Calculated properties

Q: What does r²SCAN+rVV10 give for Sb1 Se2 Tl1 (Pm, No. 6)?
A: The total magnetic moment per atom is 0.00 Bohr magnetons per atom.

Q: What does PBE give for Au1 O1 Rb1 (Cmcm, No. 63)?
A: The total magnetic moment per atom is 0.00 Bohr magnetons per atom.

Task: estimate the r2SCAN result for Sr4Cr2Ru2O11 (I4mm).
Answer: total magnetic moment per atom 0.00 Bohr magnetons per atom

Q: What does r2SCAN give for Bi1 Sb2 Sr2 (I4/mmm, No. 139)?
A: The total magnetic moment per atom is 0.00 Bohr magnetons per atom.